Calculated properties

Experiment gives NaBr (Fm-3m) a = 5.973 Å (299 K, X-ray diffraction) and a density of 3.202 g/cm³ (cubic, single crystal, 300 K). DFT (PBEsol) predicts that B1 NaBr has a cell length a of 5.934 angstrom, a crystallographic density D$_x$ of 3.270 g/cm^3, an average nearest-neighbor distance of 2.967 angstrom and an average distance from Br to its 6 nearest neighbors of 2.967 angstrom.